First-principles data

rVV10 predicts that a vanadium-on-molybdenum substitution (next to 3 S and 3 Se) in W2Mo2S5Se3 in Cm, monoclinic (substituted fraction x = 1/4) has a lattice constant a of 25.89 Å, a lattice constant b of 3.274 Å, a lattice constant c of 5.663 Å, a mean distance from the doped site to its 6 nearest neighbours of 2.449 Å and a change in volume per atom of -0.567 %.
r2SCAN predicts that Li_{Zn} in Zn2Sn2P3Sb in C2, monoclinic (dopant: Li, 12.5%) has a lattice constant a of 13.02 Å, a lattice constant b of 5.795 Å, a lattice constant c of 5.807 Å, a mean distance from the doped site to its 4 nearest neighbours of 2.481 Å and a change in volume per atom of -0.001 %.
r2SCAN predicts that C substituting for O in Y3ScO in R-3m (1 in 7) has a lattice constant a of 6.926 Å, a lattice constant c of 8.477 Å, a mean distance from the doped site to its 6 nearest neighbours of 2.472 Å and a change in volume per atom of 1.263 %.
r2SCAN+D3(BJ) predicts that Br_{Te} in W4SSe6Te in P3m1, trigonal (substituted fraction x = 1/4) has a lattice constant a of 3.298 Å, a lattice constant c of 26.33 Å, a mean distance from the doped site to its 3 nearest neighbours of 2.643 Å and a change in volume per atom of -0.451 %.
r2SCAN gives C_{N} (site 1 of 4) in Hf3Ti4N7 in R-3m, rhombohedral (dopant: C, 14.3%) a lattice constant a of 3.110 Å, a lattice constant c of 52.85 Å, a mean distance from the doped site to its 6 nearest neighbours of 2.200 Å and a change in volume per atom of 0.964 %.
r2SCAN gives Ga_{Mg} (6-fold site) in majindeite (Mg2Mo3O8) (substituted fraction x = 1/4) (remark: doubtful: this method may have relaxed the cell to another structure than the given one) a lattice constant a of 5.734 Å, a lattice constant c of 10.12 Å, a mean distance from the doped site to its 6 nearest neighbours of 1.983 Å and a change in volume per atom of -2.761 %.
r2SCAN predicts that O_{N} in Ti5C4N in R-3m, rhombohedral (substituted fraction x = 1/4) has a lattice constant a of 3.052 Å, a lattice constant c of 37.29 Å, a mean distance from the doped site to its 6 nearest neighbours of 2.212 Å and a change in volume per atom of 0.218 %.
PBEsol predicts that SnGeIn4Se8 in R3m, rhombohedral has a lattice constant a of 8.171 Å and a lattice constant c of 19.76 Å.
HSE06 gives Y_{Ca} in C2A (Ca2Al2O5) in Ima2, orthorhombic (substituted fraction x = 1/8) a lattice constant a of 14.51 Å, a lattice constant b of 5.369 Å, a lattice constant c of 5.237 Å, a mean distance from the doped site to its 7 nearest neighbours of 2.361 Å and a change in volume per atom of 0.463 %.
r2SCAN gives Hg_{Ga} (3-fold site) in Ga2AlN2P in P6_3mc, hexagonal (dopant: Hg, 25%) a lattice constant a of 3.380 Å, a lattice constant c of 17.41 Å, a mean distance from the doped site to its 3 nearest neighbours of 2.216 Å and a change in volume per atom of 5.017 %.
r2SCAN gives Na_{Pd} in kotulskite (palladium monotelluride) (substituted fraction x = 1/16) a lattice constant a of 4.191 Å, a lattice constant c of 5.808 Å, a mean distance from the doped site to its 8 nearest neighbours of 2.954 Å and a change in volume per atom of 1.660 %.
HSE06 predicts that KHBr2 in P6_3/mmc, hexagonal has a lattice constant a of 5.178 Å, a lattice constant c of 12.88 Å, a density of 2.220 g/cm³, a mean distance to the nearest neighbour of 2.110 Å and a shortest distance between two atoms of 1.695 Å.